{"compound": "adsorbed BF3 on a bare monoclinic ZrO2 (-111) surface", "system": "associative (non-dissociative) adsorption at 0.75 nm⁻²", "method": "r2SCAN+rVV10", "surface deformation energy [eV]": 1.01, "adsorbate contribution to the deformation energy [eV]": 2.59, "ΔE_int of the deformed adsorbate and slab [eV]": -6.08, "adsorption energy contribution from nonlocal vdW correlation [eV]": -0.26, "adsorption ΔZPE [eV]": 0.03, "maximum harmonic frequency of the adsorbate [cm-1]": 1282}
{"compound": "GeH4 adsorbed on TiN(111), with a full layer of O in the places of the next N", "system": "coverage 1.08 per nm², intact", "method": "r2SCAN+rVV10", "remark": "an idealized termination", "surface deformation energy [eV]": 0.00, "adsorbate contribution to the deformation energy [eV]": 0.00, "ΔE_int of the deformed adsorbate and slab [eV]": -0.22, "adsorption energy contribution from nonlocal vdW correlation [eV]": -0.16, "adsorption ΔZPE [eV]": 0.02, "maximum harmonic frequency of the adsorbate [cm-1]": 2166}
{"compound": "PCl3 adsorbed on the α-cristobalite SiO2 (101) surface (4.9 single silanols nm⁻²)", "system": "associative (non-dissociative) adsorption at 0.61 nm⁻²", "method": "r2SCAN+rVV10", "surface deformation energy [eV]": 0.04, "adsorbate contribution to the deformation energy [eV]": 0.01, "ΔE_int of the deformed adsorbate and slab [eV]": -0.50, "adsorption energy contribution from nonlocal vdW correlation [eV]": -0.26, "adsorption ΔZPE [eV]": 0.01, "maximum harmonic frequency of the adsorbate [cm-1]": 501}
{"compound": "Zn(C2H5)2 on bare Mo(110)", "system": "associative (non-dissociative) adsorption at 0.89 nm⁻²", "method": "r2SCAN+rVV10", "remark": "at best metastable, as a reacted form is lower in r2SCAN+rVV10", "surface deformation energy [eV]": 0.17, "adsorbate contribution to the deformation energy [eV]": 1.54, "ΔE_int of the deformed adsorbate and slab [eV]": -3.75, "adsorption energy contribution from nonlocal vdW correlation [eV]": -0.59}
{"compound": "Ta(NtBu)(NEt2)3 adsorbed on bare bixbyite Y2O3(111)", "system": "associative (non-dissociative) adsorption at 0.52 nm⁻²", "method": "r2SCAN+rVV10", "surface deformation energy [eV]": 0.75, "adsorbate contribution to the deformation energy [eV]": 1.98, "ΔE_int of the deformed adsorbate and slab [eV]": -5.62, "adsorption energy contribution from nonlocal vdW correlation [eV]": -1.29}
{"compound": "acetylacetone (enol) adsorbed on bare Si(100), with buckled dimers (p(2×2))", "system": "coverage 0.85 per nm², intact", "method": "r2SCAN+rVV10", "remark": "at best metastable, as a reacted form is lower in r2SCAN+rVV10", "surface deformation energy [eV]": 0.40, "adsorbate contribution to the deformation energy [eV]": 3.27, "ΔE_int of the deformed adsorbate and slab [eV]": -6.19, "adsorption energy contribution from nonlocal vdW correlation [eV]": -0.37}
{"compound": "HF adsorbate on NH2/NH-terminated β-Si3N4(0001) (6.0 NH2 nm⁻², 6.0 NH nm⁻²)", "system": "associative (non-dissociative) adsorption at 0.67 nm⁻²", "method": "r2SCAN+rVV10", "surface deformation energy [eV]": 0.24, "adsorbate contribution to the deformation energy [eV]": 0.25, "ΔE_int of the deformed adsorbate and slab [eV]": -1.29, "adsorption energy contribution from nonlocal vdW correlation [eV]": -0.06, "adsorption ΔZPE [eV]": 0.06, "maximum harmonic frequency of the adsorbate [cm-1]": 2173}
{"compound": "adsorbed WOCl4 on the clean (001) surface of C54-TiSi2", "system": "associative (non-dissociative) adsorption at 0.64 nm⁻²", "method": "r2SCAN+rVV10", "remark": "the thin slab distorts; the surface is metastable, as it has a lower form", "surface deformation energy [eV]": 0.68, "adsorbate contribution to the deformation energy [eV]": 4.58, "ΔE_int of the deformed adsorbate and slab [eV]": -11.22, "adsorption energy contribution from nonlocal vdW correlation [eV]": -0.66, "adsorption ΔZPE [eV]": 0.00, "maximum harmonic frequency of the adsorbate [cm-1]": 672}
{"compound": "GeH4 adsorbate on a fluorinated wurtzite-type ZnO(10-10) slab, 11.9 F atoms/nm²", "system": "associative (non-dissociative) adsorption at 0.75 nm⁻²", "method": "r2SCAN+rVV10", "remark": "the surface is metastable, as it has a lower form", "surface deformation energy [eV]": 0.13, "adsorbate contribution to the deformation energy [eV]": 0.04, "ΔE_int of the deformed adsorbate and slab [eV]": -0.55, "adsorption energy contribution from nonlocal vdW correlation [eV]": -0.21, "adsorption ΔZPE [eV]": 0.05, "maximum harmonic frequency of the adsorbate [cm-1]": 2211}
{"compound": "HCl on hydroxylated bixbyite In2O3(111) with 3.4 bridging OH per nm²", "system": "associative (non-dissociative) adsorption at 0.56 nm⁻²", "method": "r2SCAN+rVV10", "remark": "at best metastable, as a reacted form is lower in r2SCAN+rVV10", "surface deformation energy [eV]": 0.01, "adsorbate contribution to the deformation energy [eV]": 0.00, "ΔE_int of the deformed adsorbate and slab [eV]": -0.27, "adsorption energy contribution from nonlocal vdW correlation [eV]": -0.11, "adsorption ΔZPE [eV]": 0.04, "maximum harmonic frequency of the adsorbate [cm-1]": 2908}
{"compound": "EtNH2 adsorbed on bare CoSi2(111), ending in a Si-Co-Si trilayer", "system": "associative (non-dissociative) adsorption at 0.91 nm⁻²", "method": "r2SCAN+rVV10", "surface deformation energy [eV]": 0.06, "adsorbate contribution to the deformation energy [eV]": 0.04, "ΔE_int of the deformed adsorbate and slab [eV]": -1.64, "adsorption energy contribution from nonlocal vdW correlation [eV]": -0.27}
{"compound": "SiH3(NMe2) adsorbed on fluorinated β-Ga2O3(010), with 2.9 terminal F and 8.7 bridging F per nm²", "system": "associative (non-dissociative) adsorption at 0.73 nm⁻²", "method": "r2SCAN+rVV10", "remark": "the surface is metastable, as it has a lower form", "surface deformation energy [eV]": 1.42, "adsorbate contribution to the deformation energy [eV]": 1.32, "ΔE_int of the deformed adsorbate and slab [eV]": -4.54, "adsorption energy contribution from nonlocal vdW correlation [eV]": -0.48}
{"compound": "N2H4 adsorbed on hydroxylated monoclinic HfO2(-111), with 2.3 terminal OH and 2.3 bridging OH per nm²", "system": "coverage 0.76 per nm², intact", "method": "r2SCAN+rVV10", "surface deformation energy [eV]": 0.21, "adsorbate contribution to the deformation energy [eV]": 0.02, "ΔE_int of the deformed adsorbate and slab [eV]": -1.98, "adsorption energy contribution from nonlocal vdW correlation [eV]": -0.24, "adsorption ΔZPE [eV]": 0.11, "maximum harmonic frequency of the adsorbate [cm-1]": 3521}
{"compound": "Hf(OiPr)4 adsorbed on bare Ru(0001)", "system": "associative (non-dissociative) adsorption at 0.63 nm⁻²", "method": "r2SCAN+rVV10", "surface deformation energy [eV]": 0.31, "adsorbate contribution to the deformation energy [eV]": 3.04, "ΔE_int of the deformed adsorbate and slab [eV]": -6.77, "adsorption energy contribution from nonlocal vdW correlation [eV]": -1.69}
{"compound": "WCl6 on clean α-Al2O3(0001)", "system": "associative (non-dissociative) adsorption at 0.73 nm⁻²", "method": "r2SCAN+rVV10", "remark": "at best metastable, as a reacted form is lower in r2SCAN+rVV10", "surface deformation energy [eV]": 0.28, "adsorbate contribution to the deformation energy [eV]": 0.21, "ΔE_int of the deformed adsorbate and slab [eV]": -1.52, "adsorption energy contribution from nonlocal vdW correlation [eV]": -0.44}
{"compound": "TiCl4/fluorinated rutile-TiO2(110) (F_t 5.2 nm⁻², F_br 5.2 nm⁻²)", "system": "associative (non-dissociative) adsorption at 0.87 nm⁻²", "method": "r2SCAN+rVV10", "remark": "the surface is metastable, as it has a lower form", "surface deformation energy [eV]": 0.01, "adsorbate contribution to the deformation energy [eV]": 0.02, "ΔE_int of the deformed adsorbate and slab [eV]": -0.41, "adsorption energy contribution from nonlocal vdW correlation [eV]": -0.29, "adsorption ΔZPE [eV]": 0.01, "maximum harmonic frequency of the adsorbate [cm-1]": 499}
{"compound": "atomic Cl adsorbed on a free sheet of graphene", "system": "θ = 0.77 nm⁻²", "method": "r2SCAN+rVV10", "surface deformation energy [eV]": 0.00, "ΔE_int of the deformed adsorbate and slab [eV]": -0.84, "adsorption energy contribution from nonlocal vdW correlation [eV]": -0.09, "adsorption ΔZPE [eV]": 0.01}
{"compound": "SiH2Cl2 on the Si0.5Ge0.5(100) surface bearing OH on Si and H on Ge of every dimer in the alternate-side configuration", "system": "associative (non-dissociative) adsorption at 0.82 nm⁻²", "method": "r2SCAN+rVV10", "remark": "one random arrangement of the alloy", "surface deformation energy [eV]": 0.06, "adsorbate contribution to the deformation energy [eV]": 0.07, "ΔE_int of the deformed adsorbate and slab [eV]": -0.64, "adsorption energy contribution from nonlocal vdW correlation [eV]": -0.25, "adsorption ΔZPE [eV]": 0.03, "maximum harmonic frequency of the adsorbate [cm-1]": 2311}
{"compound": "H adsorbed on Ge(111):Cl, one Cl per top Ge atom", "system": "θ = 0.80 nm⁻²", "method": "r2SCAN+rVV10", "remark": "distant slab atoms move, so it may depend on the cell's size; at best metastable, as a reacted form is lower in r2SCAN+rVV10", "surface deformation energy [eV]": 1.50, "ΔE_int of the deformed adsorbate and slab [eV]": -2.10, "adsorption energy contribution from nonlocal vdW correlation [eV]": -0.04, "adsorption ΔZPE [eV]": 0.19, "maximum harmonic frequency of the adsorbate [cm-1]": 2006}
{"compound": "CH4/NiSi(010), clean surface, Pnma setting (b shortest)", "system": "associative (non-dissociative) adsorption at 0.89 nm⁻²", "method": "r2SCAN+rVV10", "remark": "the thin slab distorts; the surface is metastable, as it has a lower form", "surface deformation energy [eV]": 0.00, "adsorbate contribution to the deformation energy [eV]": 0.00, "ΔE_int of the deformed adsorbate and slab [eV]": -0.19, "adsorption energy contribution from nonlocal vdW correlation [eV]": -0.12, "adsorption ΔZPE [eV]": 0.01, "maximum harmonic frequency of the adsorbate [cm-1]": 3148}
{"compound": "Zr(NMe2)4 adsorbed on hydroxylated hexagonal La2O3(0001), with 10.0 OH per nm²", "system": "associative (non-dissociative) adsorption at 0.83 nm⁻²", "method": "r2SCAN+rVV10", "remark": "one of several forms of this termination; the surface is metastable, as it has a lower form", "surface deformation energy [eV]": 1.08, "adsorbate contribution to the deformation energy [eV]": 2.46, "ΔE_int of the deformed adsorbate and slab [eV]": -5.67, "adsorption energy contribution from nonlocal vdW correlation [eV]": -0.92}
{"compound": "Ti(OiPr)4 adsorbed on 4H-SiC(0001), with one OH on each top Si atom", "system": "associative (non-dissociative) adsorption at 0.56 nm⁻²", "method": "r2SCAN+rVV10", "remark": "an idealized termination", "surface deformation energy [eV]": 0.21, "adsorbate contribution to the deformation energy [eV]": 0.09, "ΔE_int of the deformed adsorbate and slab [eV]": -1.45, "adsorption energy contribution from nonlocal vdW correlation [eV]": -0.75}
{"compound": "MoCl5 adsorbed on Ir(111), with a quarter layer of O in fcc hollows (2×2)", "system": "coverage 0.98 per nm², intact", "method": "r2SCAN+rVV10", "remark": "at best metastable, as a reacted form is lower in r2SCAN+rVV10; a bond of the surface opens", "surface deformation energy [eV]": 2.00, "adsorbate contribution to the deformation energy [eV]": 2.10, "ΔE_int of the deformed adsorbate and slab [eV]": -7.42, "adsorption energy contribution from nonlocal vdW correlation [eV]": -0.72, "adsorption ΔZPE [eV]": 0.03, "maximum harmonic frequency of the adsorbate [cm-1]": 403}
{"compound": "CO2 on clean Cu(111)", "system": "associative (non-dissociative) adsorption at 1.14 nm⁻²", "method": "r2SCAN+rVV10", "surface deformation energy [eV]": 0.00, "adsorbate contribution to the deformation energy [eV]": 0.00, "ΔE_int of the deformed adsorbate and slab [eV]": -0.22, "adsorption energy contribution from nonlocal vdW correlation [eV]": -0.14, "adsorption ΔZPE [eV]": 0.00, "maximum harmonic frequency of the adsorbate [cm-1]": 2386}